With r2SCAN meta-GGA, we obtain for Li5NCl2 (R-3m) a rms displacement along one axis at 0 K (Li) of 0.093 Å, a rms displacement along one axis at 0 K (N) of 0.061 Å and a rms displacement along one axis at 0 K (Cl) of 0.060 Å. With HSE06 + spin-orbit coupling, we obtain for holes in TlAlF4 (C2/c) (remark: The holes are so heavy that they may hop rather than move in bands, which the calculation assumes) a highest power factor over relaxation time (300 K) of 22 ×10¹⁰ W/(m K² s), a highest power factor over relaxation time (600 K) of 31 ×10¹⁰ W/(m K² s) and a highest power factor over relaxation time (900 K) of 33 ×10¹⁰ W/(m K² s). With r2SCAN+U, we obtain for HfTaVO6 (P4_2nm) a rms displacement at 298 K (Hf, c) of 0.056 Å, a rms displacement at 298 K (Hf, perpendicular to c) of 0.067 Å, a rms displacement at 298 K (Ta, c) of 0.055 Å, a rms displacement at 298 K (Ta, perpendicular to c) of 0.062 Å, a rms displacement at 298 K (V, c) of 0.054 Å and a rms displacement at 298 K (V, perpendicular to c) of 0.063 Å. With HSE06 + spin-orbit coupling, we obtain for negative charge carriers (e⁻) in WO3 (P-42_1m) a Seebeck coefficient at 600 K (doping 1e+18 per cm³) of -584 μV/K, a Seebeck coefficient at 600 K (doping 1e+19 per cm³) of -387 μV/K, a Seebeck coefficient at 600 K (doping 1e+20 per cm³) of -196 μV/K and a Seebeck coefficient at 600 K (doping 1e+21 per cm³) of -41 μV/K. Calculations on Zn2SnSe4 (I-4) with r2SCAN+rVV10 yield a rms displacement along one axis at 298 K (Zn) of 0.118 Å, a rms displacement along one axis at 298 K (Sn) of 0.099 Å and a rms displacement along one axis at 298 K (Se) of 0.106 Å. Calculations on La4Ge3 (I-43d) with HSE06 + spin-orbit coupling yield a undoped conductivity over relaxation time (300 K) of 4.5 ×10¹⁸ per Ω m s, a undoped conductivity over relaxation time (600 K) of 7.7 ×10¹⁸ per Ω m s and a undoped conductivity over relaxation time (900 K) of 12 ×10¹⁸ per Ω m s. With HSE06 hybrid DFT, we obtain for Na2BO2(OH) (Pnma) an electronic permittivity of 2.25, a refractive index of 1.50, a birefringence of 0.115, a reflectance below the gap of 0.040 and an electronic polarisability of 5.12 Å³ per formula unit. Calculations on La4RhIn12 (Im-3m) with r2SCAN meta-GGA yield a resistivity rise at 300 K of 0.35 % per K, a resistivity at 77 K of 6.0 μΩ cm, a resistivity of 8nm wire along best of three axes at 300 K of 64 μΩ cm, a current weighted mean free path at 300 K of 9.7 nm, a Drude lifetime at 300 K of 15 fs and an electronic thermal conductivity by Wiedemann Franz at 300 K of 25 W/(m K).